First-principles data

alpha-Al2O3 in R-3c, Hf on Al's site next to Hf on Al's site, in its lowest form at each charge by DD-r²SCAN (remark: not checked against measurements) → relaxation volume (charge +1, Fermi level at the valence band top) 21.2 Å³, relaxation volume (charge +1, Fermi level at the conduction band bottom) 29.2 Å³